Simulation summary

- A-type lanthanum sesquioxide, N–vacancy complex (N_{O}–V_{O}), charge 0, spin 1/2, on the O site with 6 La at a mean 2.73 Å and the O site with 4 La at a mean 2.39 Å, about Cs symmetry, nucleus: La with 6 O at 2.36 to 2.85 Å and 1 N at 2.41 Å, 5.49 Å from the atom with the most spin: HSE06 hybrid DFT (remark: the isotropic part lacks core polarization) ¹³⁹La Fermi contact hyperfine coupling 13.4 MHz, b(¹³⁹La) (A∥ = a_iso + 2b) 0.15 MHz